We ran MACE-MPA-0 (machine-learned potential) on Ba1 Hf2 O6 Pb1 in P4/mmm, #123 and found that its formation energy is -3.11 eV per atom.
We ran LDA on Nb1 O8 Ru2 Ti1 in Cmmm, #65 (remark: doubtful: it includes the strain energy of another functional's geometry) and found that its formation energy is -2.24 eV per atom.
When ordered MgZr0.5Hf0.5O3 in P4/mmm, #123 is calculated with SevenNet-l3i5 (machine-learned potential), the formation energy is -2.52 eV per atom.
We ran PET-MAD-S 1.6 (machine-learned potential) on InAlNSb in Cm (remark: doubtful: it relaxed to a cell whose proportions differ from the given one's by over 8%) and found that its formation energy is 0.27 eV per atom.